Simulation summary

crystal & case & method & remark & result \\
\hline
gas-phase reaction CH3C(O)OH + SiH(OSiH3)3 → H2 + Si(OSiH3)3(OC(O)(CH3)) & second reactant: a molecular model of a hydride; surface modeled: silica & transition-state theory with Eckart tunneling on PBE0-D3(BJ)//ωB97X-D3(BJ) & not checked against measurements & log₁₀ of the rate coefficient in cm³ molecule⁻¹ s⁻¹ at 100 °C in the high-pressure limit -25.8; log₁₀ of the rate coefficient in cm³ molecule⁻¹ s⁻¹ at 200 °C in the high-pressure limit -23.6; log₁₀ of the rate coefficient in cm³ molecule⁻¹ s⁻¹ at 300 °C in the high-pressure limit -22.2; log₁₀ of the rate coefficient in cm³ molecule⁻¹ s⁻¹ at 400 °C in the high-pressure limit -21.1 \\
gas-phase reaction TaCl$_5$ + H$_2$O$_2$ → Ta(OOH)Cl$_4$ + HCl & - & transition-state theory with Eckart tunneling on PBE0-D3(BJ)//ωB97X-D3(BJ) & the same calculation in ωB97M-V missed its lab check on rates & log₁₀ of the rate coefficient in cm³ molecule⁻¹ s⁻¹ at 100 °C in the high-pressure limit -15.9; log₁₀ of the rate coefficient in cm³ molecule⁻¹ s⁻¹ at 200 °C in the high-pressure limit -15.5; log₁₀ of the rate coefficient in cm³ molecule⁻¹ s⁻¹ at 300 °C in the high-pressure limit -15.1; log₁₀ of the rate coefficient in cm³ molecule⁻¹ s⁻¹ at 400 °C in the high-pressure limit -14.9 \\
gas-phase reaction HfCpCl3 + cyclo[OSiH2OSiH2OSiH2OSiH2] → Hf(OSiH2OSiH2OSiH2OSiH2(cyclo[CHCHCHCHCH]))Cl3 & second reactant: a molecular model of a siloxane ring of four Si; surface modeled: silica & transition-state theory with Eckart tunneling on ωB97M-V//ωB97X-D3(BJ) & not checked against measurements; another of the model's groups binds in the highest saddle, which may lie too low & log₁₀ of the rate coefficient in cm³ molecule⁻¹ s⁻¹ at 100 °C in the high-pressure limit -40.6; log₁₀ of the rate coefficient in cm³ molecule⁻¹ s⁻¹ at 200 °C in the high-pressure limit -35.7; log₁₀ of the rate coefficient in cm³ molecule⁻¹ s⁻¹ at 300 °C in the high-pressure limit -32.4; log₁₀ of the rate coefficient in cm³ molecule⁻¹ s⁻¹ at 400 °C in the high-pressure limit -30.0 \\
gas-phase reaction Si(CH3)3(NHSi(CH3)3) + Si(OH)(OSiH3)3 → Si(OH)(CH3)3 + Si(CH3)3(NHSi(OSiH3)3) & second reactant: a molecular model of a lone silanol; surface modeled: silica & transition-state theory with Eckart tunneling on PW6B95-D3(BJ)//ωB97X-D3(BJ) & not checked against measurements & log₁₀ of the rate coefficient in cm³ molecule⁻¹ s⁻¹ at 100 °C in the high-pressure limit -31.9; log₁₀ of the rate coefficient in cm³ molecule⁻¹ s⁻¹ at 200 °C in the high-pressure limit -29.3; log₁₀ of the rate coefficient in cm³ molecule⁻¹ s⁻¹ at 300 °C in the high-pressure limit -27.5; log₁₀ of the rate coefficient in cm³ molecule⁻¹ s⁻¹ at 400 °C in the high-pressure limit -26.3 \\
gas-phase formation of Ta(SiH$_3$)(CH$_3$)$_2$Cl$_2$ and CH$_4$ from Ta(CH$_3$)$_3$Cl$_2$ and SiH$_4$ by silylation & - & transition-state theory with Eckart tunneling on ωB97M-V//ωB97X-D3(BJ) & not checked against measurements & log₁₀ of the rate coefficient in cm³ molecule⁻¹ s⁻¹ at 100 °C in the high-pressure limit -31.4; log₁₀ of the rate coefficient in cm³ molecule⁻¹ s⁻¹ at 200 °C in the high-pressure limit -27.6; log₁₀ of the rate coefficient in cm³ molecule⁻¹ s⁻¹ at 300 °C in the high-pressure limit -25.1; log₁₀ of the rate coefficient in cm³ molecule⁻¹ s⁻¹ at 400 °C in the high-pressure limit -23.3 \\
gas-phase ligand exchange Pt(MeCp)(CH3)3 + AlH(CH3)2 → PtH(MeCp)(CH3)2 + Al(CH3)3 & - & transition-state theory with Eckart tunneling on r²SCAN-D4//ωB97X-D3(BJ) & not checked against measurements & log₁₀ of the rate coefficient in cm³ molecule⁻¹ s⁻¹ at 100 °C in the high-pressure limit -20.3; log₁₀ of the rate coefficient in cm³ molecule⁻¹ s⁻¹ at 200 °C in the high-pressure limit -19.4; log₁₀ of the rate coefficient in cm³ molecule⁻¹ s⁻¹ at 300 °C in the high-pressure limit -18.8; log₁₀ of the rate coefficient in cm³ molecule⁻¹ s⁻¹ at 400 °C in the high-pressure limit -18.4 \\
gas-phase reaction Al(CH3CH(CH3)O)(CH3)2 + SiH3OSiOSiH3 → Al(Si(CH3)(OSiH3)2)(CH3CH(CH3)O)(CH3) & second reactant: a molecular model of a twofold Si, which is a silylene; surface modeled: silica & transition-state theory with Eckart tunneling on PW6B95-D3(BJ)//ωB97X-D3(BJ) & not checked against measurements; overstated, as the saddle lies below the reactants & log₁₀ of the rate coefficient in cm³ molecule⁻¹ s⁻¹ at 100 °C in the high-pressure limit -12.4; log₁₀ of the rate coefficient in cm³ molecule⁻¹ s⁻¹ at 200 °C in the high-pressure limit -13.3; log₁₀ of the rate coefficient in cm³ molecule⁻¹ s⁻¹ at 300 °C in the high-pressure limit -13.9; log₁₀ of the rate coefficient in cm³ molecule⁻¹ s⁻¹ at 400 °C in the high-pressure limit -14.3 \\
MoOF$_4$ + BH$_3$ → MoH(BH$_2$O)F$_4$ (addition, gas phase) & - & transition-state theory with Eckart tunneling on r²SCAN-D4//ωB97X-D3(BJ) & not checked against measurements; may be far slower at low pressure & log₁₀ of the rate coefficient in cm³ molecule⁻¹ s⁻¹ at 100 °C in the high-pressure limit -15.7; log₁₀ of the rate coefficient in cm³ molecule⁻¹ s⁻¹ at 200 °C in the high-pressure limit -15.1; log₁₀ of the rate coefficient in cm³ molecule⁻¹ s⁻¹ at 300 °C in the high-pressure limit -14.7; log₁₀ of the rate coefficient in cm³ molecule⁻¹ s⁻¹ at 400 °C in the high-pressure limit -14.4 \\
gas-phase reaction TiCl$_4$ + CH$_3$OH → Ti(CH$_3$O)Cl$_3$ + HCl & - & transition-state theory with Eckart tunneling on r²SCAN-D4//ωB97X-D3(BJ) & the same calculation in ωB97M-V missed its lab check on rates & log₁₀ of the rate coefficient in cm³ molecule⁻¹ s⁻¹ at 100 °C in the high-pressure limit -14.8; log₁₀ of the rate coefficient in cm³ molecule⁻¹ s⁻¹ at 200 °C in the high-pressure limit -14.5; log₁₀ of the rate coefficient in cm³ molecule⁻¹ s⁻¹ at 300 °C in the high-pressure limit -14.3; log₁₀ of the rate coefficient in cm³ molecule⁻¹ s⁻¹ at 400 °C in the high-pressure limit -14.1 \\
the gas-phase abstraction Ru(cymene)(tmm) + H → Ru(cyclo[C(CH(CH3)2)CHCHC(CH2)CHCH])(tmm) + H2 & cymene: p-cymene, tmm: trimethylenemethane & transition-state theory with Eckart tunneling on PW6B95-D3(BJ)//ωB97X-D3(BJ) & not checked against measurements & log₁₀ of the rate coefficient in cm³ molecule⁻¹ s⁻¹ at 100 °C in the high-pressure limit -13.1; log₁₀ of the rate coefficient in cm³ molecule⁻¹ s⁻¹ at 200 °C in the high-pressure limit -12.7; log₁₀ of the rate coefficient in cm³ molecule⁻¹ s⁻¹ at 300 °C in the high-pressure limit -12.4; log₁₀ of the rate coefficient in cm³ molecule⁻¹ s⁻¹ at 400 °C in the high-pressure limit -12.2 \\
bimolecular gas-phase exchange MoO$_2$Br$_2$ + Al(CH$_3$)$_3$ → MoO$_2$(CH$_3$)Br + Al(CH$_3$)$_2$Br & - & transition-state theory with Eckart tunneling on PBE0-D3(BJ)//ωB97X-D3(BJ) & not checked against measurements; overstated, as the saddle lies below the reactants & log₁₀ of the rate coefficient in cm³ molecule⁻¹ s⁻¹ at 100 °C in the high-pressure limit -10.7; log₁₀ of the rate coefficient in cm³ molecule⁻¹ s⁻¹ at 200 °C in the high-pressure limit -11.6; log₁₀ of the rate coefficient in cm³ molecule⁻¹ s⁻¹ at 300 °C in the high-pressure limit -12.2; log₁₀ of the rate coefficient in cm³ molecule⁻¹ s⁻¹ at 400 °C in the high-pressure limit -12.6 \\
SiHCl$_3$ + SiF$_2$ → SiHCl$_2$SiClF$_2$ (insertion, gas phase) & - & transition-state theory with Eckart tunneling on r²SCAN-D4//ωB97X-D3(BJ) & the same calculation in ωB97M-V missed its lab check on rates; may be far slower at low pressure & log₁₀ of the rate coefficient in cm³ molecule⁻¹ s⁻¹ at 100 °C in the high-pressure limit -20.8; log₁₀ of the rate coefficient in cm³ molecule⁻¹ s⁻¹ at 200 °C in the high-pressure limit -19.5; log₁₀ of the rate coefficient in cm³ molecule⁻¹ s⁻¹ at 300 °C in the high-pressure limit -18.6; log₁₀ of the rate coefficient in cm³ molecule⁻¹ s⁻¹ at 400 °C in the high-pressure limit -18.0 \\
gas-phase reaction Ru(C2H5)Cp(CO)2 + SiH(NH2)3 → RuHCp(CO)2 + Si(NH2)3(CH2CH3) & second reactant: a molecular model of a hydride on nitride; surface modeled: silicon nitride & transition-state theory with Eckart tunneling on PBE0-D3(BJ)//ωB97X-D3(BJ) & not checked against measurements; part of the path wasn't followed, so the barrier may be higher & log₁₀ of the rate coefficient in cm³ molecule⁻¹ s⁻¹ at 100 °C in the high-pressure limit -39.4; log₁₀ of the rate coefficient in cm³ molecule⁻¹ s⁻¹ at 200 °C in the high-pressure limit -34.4; log₁₀ of the rate coefficient in cm³ molecule⁻¹ s⁻¹ at 300 °C in the high-pressure limit -31.1; log₁₀ of the rate coefficient in cm³ molecule⁻¹ s⁻¹ at 400 °C in the high-pressure limit -28.8 \\
the gas-phase ligand exchange Ru(EtCp)(dmpd) + AlH3 → RuH(EtCp) + AlH2(dmpd) & dmpd: 2,4-dimethylpentadienyl & transition-state theory with Eckart tunneling on PBE0-D3(BJ)//ωB97X-D3(BJ) & not checked against measurements; in ωB97M-V at 300 °C it's limited by the products' separation, so only an upper bound; one step's saddle wasn't found in DFT & log₁₀ of the rate coefficient in cm³ molecule⁻¹ s⁻¹ at 100 °C in the high-pressure limit -37.3; log₁₀ of the rate coefficient in cm³ molecule⁻¹ s⁻¹ at 200 °C in the high-pressure limit -30.6; log₁₀ of the rate coefficient in cm³ molecule⁻¹ s⁻¹ at 300 °C in the high-pressure limit -26.2; log₁₀ of the rate coefficient in cm³ molecule⁻¹ s⁻¹ at 400 °C in the high-pressure limit -23.1 \\
gas-phase reaction Ru(chd)(CO)2 + SiH3NHSiH3 → RuH(N(SiH3)2)(chd)(CO)2 & second reactant: a molecular model of an imide bridge; surface modeled: silicon nitride; chd: 1,3-cyclohexadiene & transition-state theory with Eckart tunneling on ωB97M-V//ωB97X-D3(BJ) & not checked against measurements; part of the path wasn't followed, so the barrier may be higher & log₁₀ of the rate coefficient in cm³ molecule⁻¹ s⁻¹ at 100 °C in the high-pressure limit -24.0; log₁₀ of the rate coefficient in cm³ molecule⁻¹ s⁻¹ at 200 °C in the high-pressure limit -22.5; log₁₀ of the rate coefficient in cm³ molecule⁻¹ s⁻¹ at 300 °C in the high-pressure limit -21.3; log₁₀ of the rate coefficient in cm³ molecule⁻¹ s⁻¹ at 400 °C in the high-pressure limit -20.5 \\
gas-phase reaction MoOF4 + SiH(OSiH3)3 → MoH(O)F3 + SiF(OSiH3)3 & second reactant: a molecular model of a hydride; surface modeled: silica & transition-state theory with Eckart tunneling on ωB97M-V//ωB97X-D3(BJ) (ωB97X-V for some structures) & not checked against measurements; part of the path wasn't followed, so the barrier may be higher & log₁₀ of the rate coefficient in cm³ molecule⁻¹ s⁻¹ at 100 °C in the high-pressure limit -24.2; log₁₀ of the rate coefficient in cm³ molecule⁻¹ s⁻¹ at 200 °C in the high-pressure limit -22.3; log₁₀ of the rate coefficient in cm³ molecule⁻¹ s⁻¹ at 300 °C in the high-pressure limit -21.1; log₁₀ of the rate coefficient in cm³ molecule⁻¹ s⁻¹ at 400 °C in the high-pressure limit -20.2 \\
vapor-phase SiH2 insertion into a bond of RhCl(PF3)2 producing Rh(SiH2Cl)(PF3)2 & - & transition-state theory with Eckart tunneling on PBE0-D3(BJ)//ωB97X-D3(BJ) & the same calculation in ωB97M-V missed its lab check on rates; in ωB97M-V at 300 °C it's limited by collisions, so only an upper bound; overstated, as the saddle lies below the reactants; may be far slower at low pressure & log₁₀ of the rate coefficient in cm³ molecule⁻¹ s⁻¹ at 100 °C in the high-pressure limit -9.4; log₁₀ of the rate coefficient in cm³ molecule⁻¹ s⁻¹ at 200 °C in the high-pressure limit -9.3; log₁₀ of the rate coefficient in cm³ molecule⁻¹ s⁻¹ at 300 °C in the high-pressure limit -9.3; log₁₀ of the rate coefficient in cm³ molecule⁻¹ s⁻¹ at 400 °C in the high-pressure limit -9.2 \\
abstraction reaction ZnCl$_2$ + SiCl$_3$ → ZnCl + SiCl$_4$ in the gas phase & - & transition-state theory with Eckart tunneling on PW6B95-D3(BJ)//ωB97X-D3(BJ) & - & log₁₀ of the rate coefficient in cm³ molecule⁻¹ s⁻¹ at 100 °C in the high-pressure limit -15.2; log₁₀ of the rate coefficient in cm³ molecule⁻¹ s⁻¹ at 200 °C in the high-pressure limit -14.9; log₁₀ of the rate coefficient in cm³ molecule⁻¹ s⁻¹ at 300 °C in the high-pressure limit -14.7; log₁₀ of the rate coefficient in cm³ molecule⁻¹ s⁻¹ at 400 °C in the high-pressure limit -14.5 \\
gas-phase reaction HfCp2Cl2 + Si(NH2)4 → Hf(NHSi(NH2)3)CpCl2 + CpH & second reactant: a molecular model of an amino group; surface modeled: silicon nitride & transition-state theory with Eckart tunneling on PW6B95-D3(BJ)//ωB97X-D3(BJ) & not checked against measurements; another of the model's groups binds in the highest saddle, which may lie too low & log₁₀ of the rate coefficient in cm³ molecule⁻¹ s⁻¹ at 100 °C in the high-pressure limit -25.6; log₁₀ of the rate coefficient in cm³ molecule⁻¹ s⁻¹ at 200 °C in the high-pressure limit -23.8; log₁₀ of the rate coefficient in cm³ molecule⁻¹ s⁻¹ at 300 °C in the high-pressure limit -22.5; log₁₀ of the rate coefficient in cm³ molecule⁻¹ s⁻¹ at 400 °C in the high-pressure limit -21.6 \\
the gas-phase abstraction Co(tmeda)Cl2 + SiH3 → Co(tmeda)Cl + SiH3Cl & tmeda: tetramethylethylenediamine & transition-state theory with Eckart tunneling on PW6B95-D3(BJ)//ωB97X-D3(BJ) & not checked against measurements; in ωB97M-V at 300 °C it's limited by collisions, so only an upper bound; overstated, as the saddle lies below the reactants & log₁₀ of the rate coefficient in cm³ molecule⁻¹ s⁻¹ at 100 °C in the high-pressure limit -9.4; log₁₀ of the rate coefficient in cm³ molecule⁻¹ s⁻¹ at 200 °C in the high-pressure limit -9.3; log₁₀ of the rate coefficient in cm³ molecule⁻¹ s⁻¹ at 300 °C in the high-pressure limit -9.4; log₁₀ of the rate coefficient in cm³ molecule⁻¹ s⁻¹ at 400 °C in the high-pressure limit -9.6 \\
the gas-phase abstraction Rh(acac)3 + OH → Rh(CH3C(O)CHC(CH2)O)(acac)2 + H2O & acac: acetylacetonate & transition-state theory with Eckart tunneling on r²SCAN-D4//ωB97X-D3(BJ) & not checked against measurements; overstated, as the saddle lies below the reactants & log₁₀ of the rate coefficient in cm³ molecule⁻¹ s⁻¹ at 100 °C in the high-pressure limit -9.3; log₁₀ of the rate coefficient in cm³ molecule⁻¹ s⁻¹ at 200 °C in the high-pressure limit -9.6; log₁₀ of the rate coefficient in cm³ molecule⁻¹ s⁻¹ at 300 °C in the high-pressure limit -10.0; log₁₀ of the rate coefficient in cm³ molecule⁻¹ s⁻¹ at 400 °C in the high-pressure limit -10.3 \\
the gas-phase silylation YCl3 + Si2H6 → Y(SiH3)Cl2 + SiH3Cl & - & transition-state theory with Eckart tunneling on r²SCAN-D4//ωB97X-D3(BJ) & not checked against measurements & log₁₀ of the rate coefficient in cm³ molecule⁻¹ s⁻¹ at 100 °C in the high-pressure limit -28.7; log₁₀ of the rate coefficient in cm³ molecule⁻¹ s⁻¹ at 200 °C in the high-pressure limit -24.9; log₁₀ of the rate coefficient in cm³ molecule⁻¹ s⁻¹ at 300 °C in the high-pressure limit -22.9; log₁₀ of the rate coefficient in cm³ molecule⁻¹ s⁻¹ at 400 °C in the high-pressure limit -21.5 \\
gas-phase reaction CH3C(O)OH + Si(O)(OSiH3)3 → CH2C(O)OH + Si(OH)(OSiH3)3 & second reactant: a molecular model of a non-bridging oxygen, which is an Si-O radical; surface modeled: silica & transition-state theory with Eckart tunneling on ωB97M-V//ωB97X-D3(BJ) & not checked against measurements; overstated, as the saddle lies below the reactants & log₁₀ of the rate coefficient in cm³ molecule⁻¹ s⁻¹ at 100 °C in the high-pressure limit -15.8; log₁₀ of the rate coefficient in cm³ molecule⁻¹ s⁻¹ at 200 °C in the high-pressure limit -16.0; log₁₀ of the rate coefficient in cm³ molecule⁻¹ s⁻¹ at 300 °C in the high-pressure limit -16.1; log₁₀ of the rate coefficient in cm³ molecule⁻¹ s⁻¹ at 400 °C in the high-pressure limit -16.1 \\
oxidative addition CuCl(g) + HI(g) → CuHClI(g) & - & transition-state theory with Eckart tunneling on CCSD(T)//ωB97X-D3(BJ) & the same calculation in ωB97M-V missed its lab check on rates; needs a change of spin, so may be far slower; may be far slower at low pressure; a path in another spin may be far faster; its basis overbinds saddles with such heavy atoms, so the barrier is probably too low & log10 k$_{HPL}$ (triplet pathway, T = 100 °C, k in cm³/molecule/s) -43.9; log10 k$_{HPL}$ (triplet pathway, T = 200 °C, k in cm³/molecule/s) -37.0; log10 k$_{HPL}$ (triplet pathway, T = 300 °C, k in cm³/molecule/s) -32.4; log10 k$_{HPL}$ (triplet pathway, T = 400 °C, k in cm³/molecule/s) -29.2 \\